## Ge adatom on W(211)
transition-state theory on PBEsol results
remark: the same calculation in r2SCAN+rVV10 missed its lab check on barriers
rate constant k$_{hop}$(25 °C) per path, second easiest direction: 3.2e-15 s⁻¹
rate constant k$_{hop}$(100 °C) per path, second easiest direction: 8.3e-10 s⁻¹
rate constant k$_{hop}$(250 °C) per path, second easiest direction: 0.0012 s⁻¹
rate constant k$_{hop}$(400 °C) per path, second easiest direction: 3.3 s⁻¹

## Sb adatom on Rh(110)
transition-state theory on RPBE with PBEsol's prefactor results
remark: the same calculation in r2SCAN+rVV10 missed its lab check on barriers
rate constant k$_{hop}$(25 °C) per path, second easiest direction: 1.2e-09 s⁻¹
rate constant k$_{hop}$(100 °C) per path, second easiest direction: 2.1e-05 s⁻¹
rate constant k$_{hop}$(250 °C) per path, second easiest direction: 1.5 s⁻¹
rate constant k$_{hop}$(400 °C) per path, second easiest direction: 750 s⁻¹

## Zr adatom on Mo(211)
transition-state theory on r2SCAN+rVV10 results
remark: this method missed its lab check on barriers; the slab's magnetism may be an artefact
rate constant k$_{hop}$(25 °C) per path, second easiest direction: 6.2e-30 s⁻¹
rate constant k$_{hop}$(100 °C) per path, second easiest direction: 1.6e-21 s⁻¹
rate constant k$_{hop}$(250 °C) per path, second easiest direction: 6.6e-12 s⁻¹
rate constant k$_{hop}$(400 °C) per path, second easiest direction: 1.4e-06 s⁻¹

## Zr adatom on Cu(110)
transition-state theory on RPBE with r2SCAN+rVV10's prefactor results
remark: the same calculation in r2SCAN+rVV10 missed its lab check on barriers; the adatom is metastable, as it's lower once it enters or rearranges the surface
rate constant k$_{hop}$(25 °C) per path, second easiest direction: 9.2e-18 s⁻¹
rate constant k$_{hop}$(100 °C) per path, second easiest direction: 8e-12 s⁻¹
rate constant k$_{hop}$(250 °C) per path, second easiest direction: 4.7e-05 s⁻¹
rate constant k$_{hop}$(400 °C) per path, second easiest direction: 0.27 s⁻¹

## Sb/InP(110) (single adatom, bare surface)
transition-state theory on rev-vdW-DF2 with r2SCAN+rVV10's prefactor results
remark: the same calculation in r2SCAN+rVV10 missed its lab check on barriers
rate constant k$_{hop}$(25 °C) per path, second easiest direction: 1.2e-05 s⁻¹
rate constant k$_{hop}$(100 °C) per path, second easiest direction: 0.039 s⁻¹
rate constant k$_{hop}$(250 °C) per path, second easiest direction: 380 s⁻¹
rate constant k$_{hop}$(400 °C) per path, second easiest direction: 62000 s⁻¹

## Ag/GaAs(110) (single adatom, bare surface)
transition-state theory on r2SCAN+rVV10 results
remark: this method missed its lab check on barriers
rate constant k$_{hop}$(25 °C) per path, second easiest direction: 0.0018 s⁻¹
rate constant k$_{hop}$(100 °C) per path, second easiest direction: 1.8 s⁻¹
rate constant k$_{hop}$(250 °C) per path, second easiest direction: 4500 s⁻¹
rate constant k$_{hop}$(400 °C) per path, second easiest direction: 340000 s⁻¹

## Sb/NiAl(110) (single adatom, bare surface)
transition-state theory on r2SCAN+rVV10 results
remark: this method missed its lab check on barriers
rate constant k$_{hop}$(25 °C) per path, second easiest direction: 89 s⁻¹
rate constant k$_{hop}$(100 °C) per path, second easiest direction: 10000 s⁻¹
rate constant k$_{hop}$(250 °C) per path, second easiest direction: 2.4e+06 s⁻¹
rate constant k$_{hop}$(400 °C) per path, second easiest direction: 4.9e+07 s⁻¹

## a single Sn adatom on Si(100)-(2×1), with one Cl on each dimer atom
transition-state theory on HSE06//r2SCAN+rVV10 with r2SCAN+rVV10's prefactor results
remark: the same calculation in r2SCAN+rVV10 missed its lab check on barriers; the adatom is metastable, as it's lower once it enters or rearranges the surface; may depend on the cell and k-mesh
rate constant k$_{hop}$(25 °C) per path, second easiest direction: 0.31 s⁻¹
rate constant k$_{hop}$(100 °C) per path, second easiest direction: 110 s⁻¹
rate constant k$_{hop}$(250 °C) per path, second easiest direction: 92000 s⁻¹
rate constant k$_{hop}$(400 °C) per path, second easiest direction: 3.8e+06 s⁻¹

## single Ag adatom on bare rutile TiO2(110)
transition-state theory on rev-vdW-DF2 with r2SCAN+rVV10's prefactor results
remark: the same calculation in r2SCAN+rVV10 missed its lab check on barriers; the search for paths was incomplete; depends on the slab's thickness; the prefactor is assumed, and may be tenfold off
rate constant k$_{hop}$(25 °C) per path, second easiest direction: 1.4e+06 s⁻¹
rate constant k$_{hop}$(100 °C) per path, second easiest direction: 2.1e+07 s⁻¹
rate constant k$_{hop}$(250 °C) per path, second easiest direction: 4.5e+08 s⁻¹
rate constant k$_{hop}$(400 °C) per path, second easiest direction: 2.5e+09 s⁻¹

## P/GaN(10$\bar{1}$0) (single adatom, bare surface)
transition-state theory on rev-vdW-DF2 with r2SCAN+rVV10's prefactor results
remark: the same calculation in r2SCAN+rVV10 missed its lab check on barriers; the search for paths was incomplete; the prefactor is assumed, and may be tenfold off
rate constant k$_{hop}$(25 °C) per path, second easiest direction: 4.2e-23 s⁻¹
rate constant k$_{hop}$(100 °C) per path, second easiest direction: 4.8e-16 s⁻¹
rate constant k$_{hop}$(250 °C) per path, second easiest direction: 5.3e-08 s⁻¹
rate constant k$_{hop}$(400 °C) per path, second easiest direction: 0.0015 s⁻¹

## a single Cl adatom on bare InAs(110)
transition-state theory on PBEsol with r2SCAN+rVV10's prefactor results
remark: the same calculation in r2SCAN+rVV10 missed its lab check on barriers
rate constant k$_{hop}$(25 °C) per path, second easiest direction: 0.15 s⁻¹
rate constant k$_{hop}$(100 °C) per path, second easiest direction: 73 s⁻¹
rate constant k$_{hop}$(250 °C) per path, second easiest direction: 83000 s⁻¹
rate constant k$_{hop}$(400 °C) per path, second easiest direction: 4.1e+06 s⁻¹

## Cl adatom on Ag(110)
transition-state theory on r2SCAN+rVV10 results
remark: this method missed its lab check on barriers; only a scale, as the barrier is under 3 kT
rate constant k$_{hop}$(25 °C) per path, second easiest direction: 4.6e+10 s⁻¹
rate constant k$_{hop}$(100 °C) per path, second easiest direction: 6e+10 s⁻¹
rate constant k$_{hop}$(250 °C) per path, second easiest direction: 8.1e+10 s⁻¹
rate constant k$_{hop}$(400 °C) per path, second easiest direction: 9.6e+10 s⁻¹

## a single Co adatom on bare wurtzite ZnO(10-10)
transition-state theory on PBEsol with r2SCAN+rVV10's prefactor results
remark: the same calculation in r2SCAN+rVV10 missed its lab check on barriers; functionals disagree on its spin
rate constant k$_{hop}$(25 °C) per path, second easiest direction: 5.9e-18 s⁻¹
rate constant k$_{hop}$(100 °C) per path, second easiest direction: 6e-12 s⁻¹
rate constant k$_{hop}$(250 °C) per path, second easiest direction: 4.2e-05 s⁻¹
rate constant k$_{hop}$(400 °C) per path, second easiest direction: 0.26 s⁻¹

## B adatom on Al(110)
transition-state theory on PBEsol with r2SCAN+rVV10's prefactor results
remark: the same calculation in r2SCAN+rVV10 missed its lab check on barriers
rate constant k$_{hop}$(25 °C) per path, second easiest direction: 6.3e-06 s⁻¹
rate constant k$_{hop}$(100 °C) per path, second easiest direction: 0.029 s⁻¹
rate constant k$_{hop}$(250 °C) per path, second easiest direction: 450 s⁻¹
rate constant k$_{hop}$(400 °C) per path, second easiest direction: 94000 s⁻¹

## Ge/AlN(10$\bar{1}$0) (single adatom, bare surface)
transition-state theory on rev-vdW-DF2 with r2SCAN+rVV10's prefactor results
remark: the same calculation in r2SCAN+rVV10 missed its lab check on barriers; assumes that the spin changes freely along the path
rate constant k$_{hop}$(25 °C) per path, second easiest direction: 3.3e-14 s⁻¹
rate constant k$_{hop}$(100 °C) per path, second easiest direction: 6.9e-09 s⁻¹
rate constant k$_{hop}$(250 °C) per path, second easiest direction: 0.0081 s⁻¹
rate constant k$_{hop}$(400 °C) per path, second easiest direction: 19 s⁻¹